Crystal & Symmetry & Case & Functional & Defect formation energy [eV] \\
\hline
tetragonal Sr$_{2}$AgGa$_{3}$Ge$_{4}$ & P$\bar{4}$m2 & neutral Ga interstitial (Ga$_{\mathrm{i}}$), relative to the pure elements, supercell of 30 atoms & r2SCAN meta-GGA & 1.69 \\